DFT results

ωB97X-D3(BJ) run on gaseous InMe2(NHMe), name: dimethyl(methylamido)indium finished: Hirshfeld charge of the indium atom = 0.60 e, Hirshfeld charge on each CH3 ligand = -0.18 e, Hirshfeld charge on the methylamido ligand = -0.25 e
LAK on r²SCAN geometries run on indium gallium oxide (amorphous, 1 In per 5 Ga), O atom (bonded to 2 Ga; to 3 Ga without the defect; 2.75 Å from the defect) at an O vacancy (charge 0; the missing O was bonded to 2 In and 2 Ga; nearest metals In at 2.0 Å, In at 2.0 Å, Ga at 2.1 Å, Ga at 2.5 Å and Ga at 3.1 Å) (remark: such values missed their lab check; a learned potential made the glass) finished: ¹⁷O quadrupolar coupling constant C_Q = 4.91 MHz
LAK on r²SCAN geometries run on amorphous indium gallium zinc oxide with an atomic ratio of In:Ga:Zn = 1:1:2, interstitial H (charge 0; with a neutral H atom or a hole on O) (remark: not checked against measurements; a learned potential made the glass; such forms are almost never the stable ones; some sites aren't minima in HSE06; most sites ionize in HSE06) finished: second-moment width √M2 of the whole EPR spectrum from In, Ga and H hyperfine couplings (mean value for 10 sites) = 17.0 mT, standard deviation σ of the entire electron paramagnetic resonance spectrum due to indium, gallium and hydrogen hyperfine splittings, smallest of 10 sites = 12.2 mT, standard deviation σ of the entire electron paramagnetic resonance spectrum due to indium, gallium and hydrogen hyperfine splittings, largest of 10 sites = 21.5 mT, site-to-site scatter (1σ, 10 sites) in the standard deviation of the entire EPR pattern arising from In, Ga and H hyperfine interactions = 3.3 mT
DD-r²SCAN run on 4H-SiC (P63mc), Ni on Si's site, in its lowest form at each charge (remark: not checked against measurements) finished: defect relaxation volume in charge state -2 at EF = E_VBM = 5.0 Å³, relaxation volume for q = -2, EF at the CBM = 4.0 Å³, gradient of formation energy against tensile biaxial strain, (001) plane, charge -2, p-type limit (EF at VBM) = -35 meV/%, first derivative of the defect formation energy with respect to tensile strain, [100] uniaxial stress, q = -2, Fermi level pinned at the top of the valence band = -14 meV/%
r2SCAN meta-GGA run on indium zinc oxide (amorphous, 1 In per 1 Zn), O atom (bonded to 2 In and 2 Zn; to 2 In and 1 Zn without the defect; 2.11 Å from the defect) at an O vacancy holding one H (charge -1; as H on metal; the missing O was bonded to 2 In and 1 Zn; nearest metals In at 1.9 Å, Zn at 2.1 Å, In at 2.2 Å, In at 3.2 Å and Zn at 3.6 Å) (remark: such values missed their lab check; a learned potential made the glass; the structure isn't a minimum in HSE06; it may ionize in a larger cell; metals trap two of the electrons, and in HSE06 such forms are almost never as stable as charge +1) finished: ¹⁷O quadrupolar coupling constant C_Q = -1.74 MHz, ηQ = 0.58
harmonic transition-state theory on RPBE//rev-vdW-DF2 run on dissociation of adsorbed SiFI2 into adsorbed SiFI and an adsorbed I atom on Si-terminated IrSi(011) (axes b < a < c) (remark: the saddle has no imaginary mode on a rigid slab) finished: log10 of the forward rate coefficient in s⁻¹ at 200 °C = 10.3, log10 of the forward rate coefficient in s⁻¹ at 300 °C = 10.7, log10 of the forward rate coefficient in s⁻¹ at 400 °C = 10.9, log10 of the backward rate constant in site⁻¹ s⁻¹ at 300 °C and unit coverages = 4.2
B2GP-PLYP-D3(BJ)//ωB97X-D3(BJ) run on dissociative electron ionisation of an isolated CdS molecule (products: Cd, S⁺, 2 e⁻) (remark: not checked against measurements) finished: thermochemical threshold at 0 K = 11.25 eV
LAK on r²SCAN geometries run on InGaZnO4 (amorphous, quench rate = 3 K/ps), In atom (bonded to 6 O at 2.05 to 2.42 Å), non-defective cell, melt-quench realization 3 (remark: such values missed their lab check, which had only other elements; a learned potential made the glass) finished: ¹¹⁵In NMR quadrupolar coupling parameter C_Q = 274 MHz
LAK ΔSCF on r²SCAN geometries run on amorphous indium gallium zinc oxide with an atomic ratio of In:Ga:Zn = 1:2:1, O atom (neighbours Zn at 1.98 Å (which has 5 O), Ga at 2.01 Å (5 O), In at 2.18 Å (5 O), In at 2.25 Å (5 O); 2.79 Å from the defect) at an O vacancy (charge +2; the missing O was bonded to 3 In; nearest metals In at 2.3 Å, In at 2.5 Å, In at 2.7 Å, Ga at 3.3 Å and Ga at 3.9 Å) (remark: not checked against measurements; a learned potential made the glass; without the cell's charged background, about 0.2 eV higher per unit of positive charge) finished: O 1s core-level shift (CLS) from the mean O binding energy in the pristine film = 0.23 eV
B2GP-PLYP-D3(BJ)//ωB97X-D3(BJ) run on gas-phase dissociative ionization e⁻ + Ir(EtCp)(C2H4)2 → Ir(C2H4)2⁺ + EtCp + 2 e⁻ (remark: not checked against measurements; a ground state's spin is unsure) finished: thermochemical threshold at 0 K = 11.53 eV
RPBE//rev-vdW-DF2 run on C2H5-precovered (4.1 nm⁻²), Al-terminated θ-CuAl2(001) with adsorbed C2H4, simulation cell of 1.46 nm² in the surface plane (remark: the same calculation in rev-vdW-DF2 missed its lab check on clean surfaces; the surface itself rearranges) finished: adsorption energy E_ads (negative = bound) = -0.20 eV, adsorption energy relative to that on the clean surface (positive = destabilized) = 0.49 eV
PBEsol (partly with r²SCAN force constants) + T-matrix and Boltzmann transport run on alpha-aluminium oxide, interstitial Ni atom (Ni_i), 1 × 10^20 defects per cm^3, each with charge +2 and 2 unpaired electrons, no scattering by free carriers, mean over crystal directions (remark: the same calculation in r2SCAN missed its lab check on dopants that give free carriers; the defect's scattering is probably a little low; leaves out scattering by the defect's spin or reorientation) finished: phononic thermal conductivity kph at 200 K = 47.3 W/m·K, phononic thermal conductivity kph at 400 K = 20.9 W/m·K, phononic thermal conductivity kph at 600 K = 14.1 W/m·K